CrNaO4Zn (I-4) by r2SCAN+U -> net magnetic moment 0.14 μB/atom
Ca8N8Ru3 (C2/m) by r2SCAN meta-GGA -> net magnetic moment 0.00 μB/atom
Cl6Li2Rh (P21/c) by r2SCAN meta-GGA -> net magnetic moment 0.00 μB/atom
F4Hg2Pu (C2/m) by r2SCAN+U -> net magnetic moment 0.65 μB/atom
Am2CCl2N2 (C2/m) by r2SCAN meta-GGA -> net magnetic moment 2.00 μB/atom
Sc7Si2Te2 (Imm2) by r2SCAN meta-GGA -> net magnetic moment 0.00 μB/atom
MgMnS2 (R3m) by r2SCAN meta-GGA -> net magnetic moment 0.00 μB/atom
Ba2AgRuO6 (Pmmn) by r2SCAN meta-GGA -> net magnetic moment 0.00 μB/atom
BaMnTe4Y (P21/m) by r2SCAN+rVV10 -> net magnetic moment 0.00 μB/atom
BaCoO6Ru (P312) by r2SCAN+U -> net magnetic moment 0.00 μB/atom
Sr2PdAmO6 (P21/c) by r2SCAN meta-GGA -> net magnetic moment 0.50 μB/atom
CdFeTi(PO4)3 (R3c) by r2SCAN+U -> net magnetic moment 0.00 μB/atom
Fe2PtZr5 (I4/mcm) by r2SCAN meta-GGA -> net magnetic moment 0.00 μB/atom
Ba2CaFeO6 (Fm-3m) by r2SCAN+U -> net magnetic moment 0.40 μB/atom
MnO24P6Zr4 (R-3) by r2SCAN+U -> net magnetic moment 0.14 μB/atom
Mn2FeNi (P4mm) by r2SCAN meta-GGA -> net magnetic moment 0.00 μB/atom